HSE gives In<sub>5</sub>ScN<sub>6</sub> [Cm] a calculated smallest direct gap of 1.297 eV.

revPBE predicts that ZrHfN<sub>2</sub> [P-6m2] (in the ZrTiN<sub>2</sub> lattice) (remark: doubtful) has a mean Fermi velocity of 5.208 10⁵ m/s.

PET-OMAD-S+D3(BJ) (machine-learned potential) gives In3Sc5N8 [P3m1] an elastic constant C44 of 104.2 GPa, a Poisson's ratio (Hill average) of 0.320, a longitudinal speed of sound in a polycrystal of 6.869 km/s, a transverse speed of sound in a polycrystal of 3.533 km/s and an elastic Debye temperature of 495.4 K.

SevenNet-0 (machine-learned potential) predicts that KNaP<sub>2</sub>O<sub>6</sub> [R3] has a bulk modulus of 42 GPa.

r²SCAN predicts that Sr3Hf2ZrO9 [P4/mmm] has a formation energy of -3.68 eV/atom.

GGA-PBEsol predicts that VMnFe<sub>4</sub> [P-6m2] (remark: doubtful) has a volume of 11.4 Å³/atom.

DFT-LDA predicts that BAl5N5P [P3m1] (+2.4% uniaxial strain along [0001]) has an electron effective mass of 0.66 m_e.

GGA-PBEsol gives Sc4YN5 [R-3m] a volume of 11.8 Å³/atom.

GGA-PBEsol predicts that Zr<sub>2</sub>HfSiO<sub>8</sub> [I-4] has a hole mass (harmonic mean over directions) of 2.117 m_e.

PET-OMAD-S (machine-learned potential) predicts that CoNiAl<sub>2</sub> [P4/mmm] (at 1.5 GPa) has a volume of 11.4 Å³/atom.

WC gives KGaF<sub>4</sub> [I4/mcm] a calculated smallest direct gap of 4.625 eV.

GGA-PBE predicts that K2LaLuTe4 [C2/m] has a hole mass (harmonic mean over directions) of 0.364 m_e.

GGA-PBE gives white tin (Sn) (+1% biaxial strain parallel to (001)) a density of states within about 0.2 eV of the Fermi level of 0.513 states/eV per atom, a mean Fermi velocity of 12.27 10⁵ m/s and a mean in-plane stress, positive in tension of 0.928 GPa.

GGA-PBEsol gives Li<sub>2</sub>TaNbO<sub>6</sub> [R3] (at 6 GPa) (remark: doubtful) an electron effective mass of 1.40 m_e.

r2SCAN+D3(BJ) predicts that TaSTe [R3m] has a formation energy of -0.80 eV/atom.

GGA-PBEsol predicts that ScIn<sub>3</sub>N<sub>4</sub> [P3m1] has a lowest optical phonon at the zone centre (negative if imaginary) of 65.15 cm⁻¹.

MS2 gives W<sub>3</sub>MoO<sub>12</sub> [I4mm] (+1.6% axial strain in the [001] direction) (remark: doubtful) an electron effective mass of 0.24 m_e.

GGA-PBE gives Sc<sub>3</sub>Ga<sub>2</sub>AlN<sub>6</sub> [Cm] (+0.8% biaxial strain parallel to (100)) (remark: without LO-TO splitting) a highest zone-center phonon of 712 cm-1.

GGA-PBE gives ScInN<sub>2</sub> [P4/mmm] an electron effective mass of 0.09 m_e.

GGA-PBE gives Pt<sub>4</sub>Ge<sub>3</sub>Si<sub>3</sub> [P-6m2] (+2% axial strain in the [11-20] direction) a volume of 17.4 Å³/atom.

GGA-PBE gives alpha-quartz SiO<sub>2</sub> [P3<sub>2</sub>21] (+2.4% biaxial strain parallel to (0001)) an electron effective mass of 0.51 m_e. When SiO2 (amorphous) is measured, the electron mass is 0.5 m_e (film, tunnelling effective mass, thermally grown thin oxide, Fowler-Nordheim tunnelling).

SevenNet-0 (machine-learned potential) predicts that BaMgFeH<sub>6</sub> [F-43m] has a formation energy of -0.33 eV/atom.

HSEsol predicts that Y<sub>3</sub>Sc<sub>2</sub>Ga<sub>3</sub>N<sub>8</sub> [Cm] has a calculated band gap of 2.46 eV.

r²SCAN gives PbBiFeTiO6 [Imm2] (+1% biaxial strain in the (001) plane) a hole mass (harmonic mean over directions) of 0.554 m_e, a largest spin moment on one atom of 4.026 μB, an energy relative to the unstrained cell of 1.339 meV/atom and a mean in-plane stress, positive in tension of 1.615 GPa.